r²SCAN+D4 gives the (0001) surface of ScOBr [R-3m] an ionization energy of 7.15 eV. r2SCAN meta-GGA gives Ni5Pt7 [P4/mmm] a largest atomic moment of 1.01 μB, a magnetisation of 0.52 T, a size of the spin polarisation at Fermi level of 51 % and a lead of parallel spins over the best other order of 20 meV per magnetic atom.